Q: What does harmonic transition-state theory on optB88-vdW//rev-vdW-DF2 give for the reaction CuI* + Al* → AlI* + Cu* on Al-terminated θ-CuAl2(001) precovered with 15.7 Al per nm² (surface cell area 1.46 nm²) (remark: the same calculation in rev-vdW-DF2 missed its lab check on clean surfaces' barriers; the surface itself rearranges; it may split as it lands; the barrier may be too low, as DFT didn't follow the whole path; DFT didn't follow the whole path)?
A: The log10 of the site-normalized forward rate constant in s⁻¹ at unit coverages, 200 °C is 8.7, the log10 of the site-normalized forward rate constant in s⁻¹ at unit coverages, 300 °C is 9.3 and the log10 of the site-normalized forward rate constant in s⁻¹ at unit coverages, 400 °C is 9.8.

Task: estimate the DD-PBE0 on HSE06 geometries result for a substitutional Al impurity at the Si site paired with a substitutional Al impurity at the Si site in 4H-SiC (P6_3mc, no. 186) (4H polytype, charge 0, spin 1, on the quasi-cubic site of Si and the quasi-cubic site of Si, about Cs symmetry, nucleus: Si with 4 C at 1.86 to 1.90 Å, 3.75 Å from the atom with the most spin) (remark: the ground state is unsure; probably depends on the cell's size).
Answer: local spin population from Voronoi analysis 0.006 electrons

Q: What does LAK on r²SCAN geometries give for an O atom (bonded to 2 In, 1 Ga and 1 Zn at 2.01 to 2.11 Å) in amorphous mixed oxide of indium, gallium and zinc in the atomic proportions 3:2:1 (quenched structure 7, no defects) (remark: such values missed their lab check; a learned potential made the glass)?
A: The ¹⁷O NMR quadrupolar coupling parameter C_Q is 2.28 MHz.

Task: estimate the LDA on r²SCAN+rVV10 geometries result for a substrate-free Hf0.5Zr0.5O2 film 8 cation layers thick, cut parallel to the (011) plane of the non-polar Pbcn crystal (3 H2O adsorbed on each side of the slab per 38 Å² cell, Hf and Zr on alternating planes, indexed to a 4.9 × 5.7 × 5.2 Å bulk cell) (remark: not checked against measurements).
Answer: relative energy (references: bulk monoclinic P21/c and free H2O, 0 K) 53.2 meV per cation and parent bulk phase energy with the monoclinic (P21/c) bulk set to zero 194.4 meV per cation

Task: estimate the PBEsol on HSE06 geometries result for a substitutional Ca impurity at the Hf site paired with a substitutional W impurity at the Hf site in monoclinic HfO2 (P2_1/c, no. 14) (charge -2, spin 1, about C1 symmetry, nucleus: Ca with 7 O at 2.20 to 2.42 Å, part of the defect, 3.29 Å from the atom with the most spin).
Answer: quadrupole coupling constant e²qQ/h of ⁴³Ca -1.81 MHz and local spin population from Voronoi analysis 0.002 electrons

Task: estimate the HSE06 result for the Au interstitial in c-BN (in the most stable geometry along its diffusion pathway) (remark: not checked against measurements).
Answer: minimum principal component of the elastic dipole tensor, charge state -1, Fermi level at the valence band maximum (positive for expansion) 45.8 eV, middle eigenvalue of the elastic dipole tensor, charge state -1, E_F at the valence band maximum (positive for lattice expansion) 62.7 eV and elastic dipole tensor, max. principal value (q = -1, E_F at VBM, > 0 for expansion) 91.7 eV

Q: What does binary-encounter-Bethe (BEB) theory on G0W0 levels//ωB97X-D3(BJ) give for gaseous Ga(allyl)3 (name: tris(allyl)gallium) (remark: not checked against measurements)?
A: The total EI cross section (70 eV) is 27.7 Å², the total EI cross section (100 eV) is 26.8 Å², the total EI cross section (200 eV) is 21.2 Å², the total EI cross section (500 eV) is 12.6 Å² and the total EI cross section (1000 eV) is 7.74 Å².

Q: What does r²SCAN+rVV10//rev-vdW-DF2 give for BH3(ads) → BH2(ads) + H(ads) on Mo(110) at a N(CH3)2 precoverage of 4.5 nm⁻² (surface cell area 1.12 nm²) (remark: the same calculation in rev-vdW-DF2 missed its lab check on clean surfaces' barriers; the layer rearranges into a higher form than its reference, and a lower one may exist)?
A: The reaction barrier measured from the adsorbed reactant is 0.12 eV, the E_TS − E(separately adsorbed products) is 0.50 eV and the ΔΔE_TS (covered − clean, each vs. gas phase) is 0.40 eV.

Q: What does r²SCAN+rVV10 give for the etch step *Al + *NH + HCl(g) + H2O(g) → *Al-Cl + *NH-H + H2O(g) (HCl splitting its H-Cl bond over Al and NH, with H2O as the proton's relay) on AlN(10-10), with one OH on each top Al and one H on each top N (0.93 nm² cell) (remark: not checked against measurements; the surface is metastable, as it has a lower form)?
A: The co-adsorption energy of the two reactant molecules (negative if bound) is -1.09 eV, the overall reaction energy (isolated reactants to isolated products) is 1.58 eV and the energy change on forming the adsorbed products from the separated reactants is 1.06 eV.

Q: What does r2SCAN give for an α-In2Se3-type monolayer of In2SSe2 (S-In-Se-In-Se from the bottom) (reversed state with the fourfold cation uppermost, in-plane lattice held at the polar value, polar state having the fourfold cation beneath) (remark: not checked against measurements)?
A: The calculated energy band gap is 1.41 eV.

Task: estimate the rev-vdW-DF2 result for interstitial B in the subsurface region of the Ni-terminated δ-Ni2Si (100) surface (lattice parameters ordered b < a < c, 1.9 atoms nm⁻² B, minimum-energy site 2.15–4.3 Å into the slab) (remark: a host atom moved far off its site; metastable, as a structure with a displaced host atom lies lower).
Answer: B height above the topmost atoms of the clean surface -4.23 Å, B–Ni nearest-neighbour distance 1.99 Å, B–Si nearest-neighbour distance 2.11 Å and q_Bader(B) -0.44 e

Task: estimate the r²SCAN+rVV10 result for the reaction O-AlEt2* + H2O → O-AlEt(OH)* + C2H6 (co-reactant's ligand exchange; following O-H* + AlEt3 → O-AlEt2* + C2H6; the grafted Al is bonded to two O of the surface) on hydroxylated monoclinic ZrO2(-111), with 4.5 bridging OH per nm² (1.33 nm² cell).
Answer: TS bond length of the new H-C bond 1.46 Å, TS bond length of the new Al-O bond 1.94 Å, TS bond length of the scissile O-H bond 1.18 Å, TS bond length of the scissile Al-C bond 2.24 Å and lower limit on ν_i of the TS imaginary mode 975 cm⁻¹

Q: What does HSE06 give for a substitutional Na impurity at the Mg site paired with a substitutional Na impurity at the Mg site in MgO (charge 0, spin 1, about D2h symmetry, nucleus: Mg with 6 O at 2.07 to 2.19 Å, 2.19 Å from the atom with the most spin, mean of 4 alike) (remark: HSE06, which gave the structure, may spread the hole too far; the isotropic part lacks core polarization)?
A: The smallest-magnitude principal value of the ²⁵Mg hyperfine tensor is 0.76 MHz, the intermediate-magnitude principal value of the ²⁵Mg hyperfine tensor is 1.02 MHz and the largest-magnitude ²⁵Mg A-tensor eigenvalue is 1.10 MHz.

Q: What does HSE06 give for a substitutional Al impurity at the Ga site paired with a substitutional Be impurity at the Ga site in monoclinic Ga2O3 (charge 0, spin 1/2, on the Ga site with 4 O at a mean 1.84 Å and the Ga site with 6 O at a mean 2.00 Å, about C1 symmetry, nucleus: O with 1 Be at 1.60 Å and 2 Ga at 1.83 to 1.94 Å, 2.7 Å from the atom with the most spin, the higher in isotropic coupling's size of 2 such)?
A: The ¹⁷O Fermi contact term is -3.10 MHz, the electron–nuclear dipolar coupling constant T for ¹⁷O (A∥ = A_iso + 2T) is -4.07 MHz, the nuclear quadrupole coupling constant of ¹⁷O is 5.56 MHz, the asymmetry parameter η is 0.42, the local spin population from Voronoi analysis is 0.021 electrons and the atomic s spin population ρ_s (PAW sphere) is 0.001 electrons.

Task: estimate the r²SCAN+rVV10 result for an O atom (in C3H8O3V; bonded to V; accepting an H bond from O) of the adsorbed product of the step O-VO(OiPr)2* + H2O → O-VO(OH)(OiPr)* + iPrOH (earlier: VO(OiPr)3 binds at O-H and loses OiPr as iPrOH) on low-cristobalite SiO2 (101) facet terminated by single silanols at 4.9/nm² (adsorption density 0.61 nm⁻²) (remark: the product may have lower forms).
Answer: d_O-V 1.60 Å, d(H···A) of the H-bond accepted from O 1.92 Å and Δz above the uppermost heavy atom of the adsorbate-free surface 1.1 Å

Task: estimate the r²SCAN on r²SCAN+rVV10 geometries result for intact adsorbed AlCl3 on bare Ge(100), with buckled dimers (p(2×2)) (coverage 0.78 per nm²).
Answer: vacuum level with the adsorbate relative to that of the adsorbate-free surface 0.71 eV

Q: What does transition-state theory on r²SCAN+rVV10 give for the etch step (*N)2(*NH)Si(OCH3) + H2O(g) → (*N)2(*NH)Si(OH) + CH3OH(g) (H2O replacing OCH3) on NH2/NH-terminated β-Si3N4(0001) (6.0 NH2/nm², 6.0 NH/nm²) (1.50 nm² surface cell) (remark: this method missed its lab check on barriers; a lower path may exist)?
A: The log10 of the reaction rate per free site in s⁻¹ from the gas phase at 1 Torr and 25 °C is -31.3, the log10 of the reaction rate per free site in s⁻¹ from the gas phase at 1 Torr and 250 °C is -17.2, the log10 of the reaction rate per free site in s⁻¹ from the gas phase at 1 Torr and 600 °C is -9.5, the common logarithm of the rate coefficient in s⁻¹ for crossing the barrier from the adsorbed state at 25 °C is -28.9, the common logarithm of the rate coefficient in s⁻¹ for crossing the barrier from the adsorbed state at 250 °C is -11.4 and the common logarithm of the rate coefficient in s⁻¹ for crossing the barrier from the adsorbed state at 600 °C is -2.1.

Task: estimate the LAK ΔSCF on r²SCAN geometries result for a Ga atom (neighbours O at 1.82, 1.86 and 1.90 Å; H at 1.58 Å; nearest metal Ga at 2.96 Å; 1.58 Å from the defect) at an O vacancy holding one H (charge +1; as H on metal; the missing O was bonded to 1 Ga and 2 Zn; nearest metals Ga at 1.7 Å, Zn at 2.0 Å, Zn at 2.1 Å, Ga at 3.0 Å and Zn at 3.4 Å) in amorphous Ga-Zn oxide (Ga:Zn = 1:2) (remark: not checked against measurements; a learned potential made the glass; without the cell's charged background, about 0.2 eV higher per unit of positive charge).
Answer: Ga 2p BE shift vs. mean Ga BE of the defect-free film 0.46 eV

Task: estimate the r²SCAN + harmonic transition-state theory result for a Ge dangling bond backed by two Si and one Ge near the interface of SiO2 on relaxed Si0.5Ge0.5(001) (0.5 Å into the Si0.5Ge0.5 from interface 2, total charge +1, reaction: Ge-H + H on an anion → bare Ge + H2) (remark: one path at one site in one model; only H's modes are counted; no tunnelling; the same calculation in HSE06 missed its lab check).
Answer: forward H/D kinetic isotope effect at 125 °C 3.7, forward H/D kinetic isotope effect at 400 °C 2.3, k_r,H/k_r,D at 125 °C 2.0 and k_r,H/k_r,D at 400 °C 1.9

Task: estimate the PBEsol result for Ti randomly substituted for Ru in hexagonal Ru (P6_3/mmc, no. 194) (3.1 defects per 100 lattice sites).
Answer: mass density 12.4 g cm⁻³ and volume dilatation referred to a perfect lattice of as many sites (uncertain by no less than 0.5 percentage points) 0.4 %

Task: estimate the HSE06 result for a substitutional Ni impurity at the La site in hexagonal La2O3 (P-3m1, no. 164) (M_tot = 1 μ_B at q = -2, M_tot = 0 μ_B at q = -3) (remark: it has rearranged away from the named sites; a lower electronic state was found; the carrier changes its orbital on the way; such barriers missed their lab check, and real ones can be far lower).
Answer: classical barrier to electron trapping by the defect in charge state -2, from configuration-coordinate curves 0.12 eV and electron capture barrier from Marcus theory (initial charge state -2) 0.07 eV

Task: estimate the HSE06 ΔSCF on r²SCAN geometries result for a Ga atom (neighbours O at 1.85, 1.86, 1.89, 1.94 and 2.25 Å; nearest metal Ga at 2.91 Å) in amorphous gallium-zinc oxide (5:1 Ga:Zn) (quenched structure 5, no defects) (remark: not checked against measurements; a learned potential made the glass).
Answer: Ga 2p BE shift vs. mean Ga BE of the defect-free film 0.13 eV

Q: What does PBE0-D3(BJ)/SMD//B3LYP-D4 with 12 explicit outer waters give for the aqueous complexation reaction [Hf(OH)2(H2O)6]2+ + C2H6O2 = [Hf(C2H5O2)(OH)(H2O)6]2+ + H2O (ligand, in any protonation state: ethylene glycol) (remark: not checked against measurements, and ωB97M-V/SMD's mean absolute error on binding constants is 2.5 log units)?
A: The log K_eq at 25 °C is 1.0.

Q: What does r²SCAN-D4/SMD//B3LYP-D4 give for the aqueous oxidation of the Si-H bond of Si(OSiH3)(SiH3)2-H (a cluster model of silicon's native oxide) by peracetic acid with HF (3 more explicit waters, c(etchant) = 1 mol/L, etchant preassembled, oxidation in multiple steps) (remark: this method missed its lab check)?
A: The Gibbs free energy of the reactant complex relative to the separated reactants at 25 °C is 28.7 kJ/mol, the ΔG(separated reactants → TS1) for Si-O formation with 3 H transfers at 25 °C is 68.3 kJ/mol, the ΔG(INT) vs. separated reactants (adduct, 25 °C) is 62.4 kJ/mol, the relative Gibbs free energy of transition state 2 vs. separated reactants, H–O bond forming, Si–H and O–O bonds breaking and 3 H transfers, at 25 °C is 66.2 kJ/mol and the relative Gibbs energy of the post-reaction complex (25 °C, separated reactants as zero) is -416.8 kJ/mol.

Task: estimate the r2SCAN result for substitutional As paired with the H interstitial in diamond (C) (M_tot = 1 μ_B at q = +1, M_tot = 0 μ_B at q = 0, metastable state at q = +1) (remark: the pair isn't bound at some charges; such energies were too low in their lab check).
Answer: classical (Franck-Condon) emission energy for radiative electron capture at charge +1 2.39 eV, vertical photoionisation energy for electron release from charge state 0 3.25 eV, vertical emission energy for radiative capture of a hole by the defect in charge state 0 1.11 eV and vertical optical ionization energy, hole to the valence band, initial charge state +1 1.97 eV

Task: estimate the LAK on r²SCAN geometries result for a metal with a share of the trapped electrons at an O vacancy (charge 0) in amorphous mixed oxide of indium, gallium and zinc in the atomic proportions 2:1:1 (remark: such values missed their lab check, which had only other elements; a learned potential made the glass; some sites may ionize in a larger cell; some sites include a lasting rearrangement of the glass).
Answer: mean absolute ¹¹⁵In NQCC (C_Q) for 35 sites occupied by In 243 MHz, min abs(C_Q) for ¹¹⁵In over 35 sites where that atom is In 124 MHz, maximum magnitude of the ¹¹⁵In quadrupolar coupling constant C_Q over 35 In sites 412 MHz, ¹¹⁵In C_Q magnitude std. dev. (1σ, 35 In sites) 79 MHz and mean magnitude of the ¹¹⁵In quadrupolar coupling constant C_Q over the 20 sites coordinated by 4 O 244 MHz

Task: estimate the TASK result for an O vacancy near the interface of orthorhombic HfO2(100) on amorphous SiO2 (0.7 Å into the orthorhombic HfO2 from interface 1, at a site bonded to 2 Hf) (remark: one site in one model; the same calculation in HSE06 missed its lab check).
Answer: E(+1/0) − E_v, orthorhombic HfO2 4.51 eV

Task: estimate the HSE06 result for Mg on Al's site next to Mg on Al's site in θ-Al2O3 (C2/m) (charge 0, spin 1, on the Al site with 6 O at a mean 1.93 Å and the Al site with 6 O at a mean 1.93 Å, about Ci symmetry, nucleus: O with 2 Al at 1.71 to 1.73 Å and 1 Mg at 1.96 Å, 2.85 Å from the atom with the most spin, mean of 2 alike).
Answer: ¹⁷O A-tensor eigenvalue of smallest magnitude 0.09 MHz, intermediate-magnitude principal value of the ¹⁷O hyperfine tensor 0.40 MHz, ¹⁷O principal hyperfine coupling constant (largest in magnitude) -6.72 MHz and core-polarization contribution to the ¹⁷O isotropic hyperfine coupling constant 1.89 MHz

Q: What does optB88-vdW//rev-vdW-DF2 give for Ni adatom on the Al-terminated (100) surface of NiAl (remark: the same calculation in rev-vdW-DF2 missed its lab check)?
A: The formation energy referenced to solid Ni is -0.28 eV.

Task: estimate the r²SCAN ΔSCF on r²SCAN+rVV10 geometries result for a C atom (bonded to O and 2 Co; one of 2 alike) of intact adsorbed Co2(CO)8 on bare Cu(111) surface (adsorption density 1.14 nm⁻²) (remark: not checked against measurements; at best metastable, as a reacted form is lower).
Answer: E_B(C 1s) + φ(adsorbate-free surface) − E_B(C 1s of gaseous Co2(CO)8, site bonded to O and 2 Co) -2.53 eV, initial-state part of the C 1s shift (relative to C bonded to O and 2 Co in gaseous Co2(CO)8, after adding the adsorbate-free surface's work function) -0.04 eV and final-state (screening) part of the C 1s shift (relative to C bonded to O and 2 Co in gaseous Co2(CO)8, after adding the adsorbate-free surface's work function) -2.49 eV

Task: estimate the r²SCAN ΔSCF result for an O atom (of a hydroxyl; neighbours Zn at 2.00 Å (which has 5 O), In at 2.26 Å (4 O); H at 0.965 Å; 0.97 Å from the defect) at interstitial H (charge -1; as a hydroxyl; nearest metals Ga at 2.4 Å, Zn at 2.4 Å, In at 2.7 Å, Ga at 3.0 Å and Ga at 3.0 Å) in amorphous mixed oxide of indium, gallium and zinc in the atomic proportions 1:3:2 (remark: a learned potential made the glass; metals trap two of the electrons, and in HSE06 such forms are almost never as stable as charge +1; without the cell's charged background, about 0.2 eV higher per unit of positive charge).
Answer: O 1s BE shift vs. mean O BE of the defect-free film 0.63 eV

Q: What does rev-vdW-DF2 give for CH3OH* dissociation into CH2OH* + H* on the Ir(111) surface at an acac coverage of 3.1 nm⁻² (1.61 nm² cell, acac: acetylacetonate) (remark: the layer has a lower arrangement that the search missed; the search may have missed a lower arrangement of the layer)?
A: The C-H separation at the saddle point for the dissociating bond is 1.45 Å, the magnitude of the TS imaginary frequency with the slab atoms held fixed is 759 cm⁻¹, the q_Bader(ads) at the TS is 0.10 e and the E_ZPE(TS) − E_ZPE(IS) is -0.11 eV.